Simulation summary

With PET-OMAD-S (machine-learned potential), we obtain for Y₂Pt₃PdSn₂ [P3m1] a lowest optical phonon at the zone centre (negative if imaginary) of 61.55 cm⁻¹. With DFT (r2SCAN), we obtain for Mg2ScPd9 [R-3m] (at 8 GPa) a density of states within about 0.4 eV of the Fermi level of 0.582 states/eV per atom. With DFT-PBEsol, we obtain for Mo₄GaPbC₂ [P6̄m2] a density of states within about 0.2 eV of the Fermi level of 0.615 states/eV per atom. Calculations on KIn₃P₂Te₂ [P4̄m2] with N12 (remark: doubtful: the cell is unstable against strain in DFT) yield an elastic constant C11 of 69.89 GPa, an elastic constant C12 of 10.21 GPa, an elastic constant C13 of 26.34 GPa, an elastic constant C33 of 62.40 GPa and an elastic constant C44 of -27.38 GPa. With GAM, we obtain for PdNi₂Ge₄ [R3̄m] a volume of 15.9 Å³ per atom. With DFT (r2SCAN), we obtain for WNbO₄ [I4₁md] a density of 8.208 g/cm³, a mean distance to the nearest neighbour of 1.997 Å, a lattice constant a of 6.942 Å, a lattice constant c of 5.722 Å and a mean distance from the Nb site to its 6 nearest neighbours of 2.071 Å. Calculations on CdAuF5 [P-1] (-0.75% biaxial strain in the (001) plane) with GW (G₀W₀@HSE06) yield a calculated band gap of 6.68 eV. With DFT-PBEsol, we obtain for Sc2Co2Zn [Immm] a formation energy of -0.37 eV per atom. Calculations on Al3B5N8 [P-6m2] (at 2 GPa) with hybrid DFT (HSE06) (remark: doubtful: the cells may differ in a second way, such as a distortion that only some of them made, so their differences needn't come from the stated change) yield a calculated band gap of 0.91 eV. With r2SCAN+D3(BJ), we obtain for In₄S₃Se₂Te [Cm] a density of states within about 0.2 eV of the Fermi level of 0.120 states/eV per atom. With DFT-PBEsol, we obtain for Au₂CuP [P4/mmm] a calculated band gap of 0.00 eV. With hybrid DFT (HSE06), we obtain for Ba₂LaNbO₆ [C2/m] (uniaxially strained by +1.5% along [010]) a lattice constant a of 10.47 Å, a lattice constant b of 6.166 Å, a lattice constant c of 6.104 Å, a density of 6.207 g/cm³, a mean distance to the nearest neighbour of 2.170 Å and a shortest distance from Nb to its first shell of neighbours of 1.991 Å. Calculations on V8Ga4BC3 [R3m] (+0.8% biaxial strain in the (0001) plane) with v2-sregTM yield a density of states within about 0.4 eV of the Fermi level of 0.541 states/eV per atom. Calculations on SbAsSe₄ [P1̄] with rev-vdW-DF2 yield a formation energy of -0.13 eV per atom. With DFT (r2SCAN), we obtain for Bi2Sn3Sb6 [R3m] (at 0.5 GPa) a volume of 30.6 Å³ per atom. With revM11, we obtain for CdGeAl₂O₅ [P3m1] a calculated smallest direct gap of 8.054 eV. Calculations on LiZn₂AlO₄ [I4̄2m] with hybrid DFT (HSE06) yield a calculated band gap of 4.30 eV. Calculations on BaCaV₂O₇ [C2] with r2SCAN+D3(BJ)-ATM yield a formation energy of -3.01 eV per atom. With DFT (LDA), we obtain for WRu8 [I4/mmm] (remark: doubtful: it includes the strain energy of another functional's geometry) a formation energy of 0.10 eV per atom. With RPA@r2SCAN, we obtain for Cr₃B₂ [P4/mbm] (remark: doubtful: it includes the strain energy of another functional's geometry) a formation energy of -0.42 eV per atom. Calculations on Au₅AgP [P4/mmm] with revTPSS yield a calculated band gap of 0.00 eV. With PET-OMat-S (machine-learned potential), we obtain for V3FeAl2C2 [P3m1] an elastic constant C44 of 121.9 GPa, a Poisson's ratio (Hill average) of 0.220, a longitudinal speed of sound in a polycrystal of 7.878 km/s, a transverse speed of sound in a polycrystal of 4.721 km/s and an elastic Debye temperature of 685.5 K. With rev-vdW-DF2, we obtain for Sn₃S₃Se₂Te [P3m1] (under biaxial strain of +1.6% in the (0001) plane, other dimensions fixed) an energy relative to the unstrained cell of 4.700 meV/atom and a mean in-plane stress, positive in tension of 1.872 GPa. With hybrid DFT (HSE06), we obtain for AlBN₂ [R3m] an electron effective mass of 0.40 electron masses. Calculations on VWB₄ [Pmma] with MACE-MPA-0 (machine-learned potential) yield a bulk modulus of 298 GPa. With GFN1-xTB (tight binding), we obtain for ordered PbS₀.₂₅Te₀.₇₅ [P4/mmm] (uniaxially strained by -1% along [001]) a volume of 28.3 Å³ per atom. With DFT (r2SCAN), we obtain for MgCdZn₄Se₆ [P3m1] (-2.25% uniaxial deformation along [11̄00], cell otherwise fixed) a hole mass (harmonic mean over directions) of 0.453 m_e, an energy relative to the unstrained cell of 4.005 meV/atom and a uniaxial stress, positive in tension of -2.245 GPa. Calculations on Ti2SnSe6 [P-31m] (on the lattice of Hf2SnSe6) with rev-vdW-DF2 yield a density of states within about 0.2 eV of the Fermi level of 0.500 states/eV per atom, a shear modulus (Hill average) of 4.89 GPa, a Young's modulus (Hill average) of 13.29 GPa, an elastic constant C11 of 42.28 GPa, an elastic constant C12 of 32.31 GPa and an elastic constant C13 of 12.35 GPa. With r2SCAN+rVV10, we obtain for C6Cl4O2 [P21/c] (-0.75% biaxial strain in the (001) plane) a hole mass (harmonic mean over directions) of 2.370 m_e. Calculations on In₂B₃N₄As [Imm2] with r2SCAN+D3(BJ) yield a lattice constant a of 2.697 Å, a lattice constant b of 2.930 Å, a lattice constant c of 29.00 Å, a density of 5.695 g/cm³, a mean distance to the nearest neighbour of 1.754 Å and a shortest distance from In to its first shell of neighbours of 2.083 Å. With PET-OMat-S (machine-learned potential), we obtain for MgZn6Te7 [R3m] a bulk modulus of 39 GPa. Calculations on HfPd₄Al₃ [R3̄m] with DFT (r2SCAN) yield a formation energy of -0.84 eV per atom.